amorphous InGaZnO4 quenched at 3 K/ps, O atom (neighbours Ga at 1.87 Å (which has 4 O), Zn at 2.00 Å (4 O), Zn at 2.13 Å (4 O), In at 2.22 Å (6 O); 2.42 Å from the defect) at interstitial H (charge -1; as H on metal; nearest metals Zn at 1.7 Å, Zn at 1.9 Å, In at 2.2 Å, Ga at 2.7 Å and Ga at 3.1 Å)
functional: HSE06 on r²SCAN geometries
remark: such values missed their lab check; a learned potential made the glass; usually not the lowest form at this charge; includes a lasting rearrangement of the glass
¹⁷O quadrupolar coupling constant C_Q: -3.48 MHz
electric field gradient asymmetry parameter: 0.78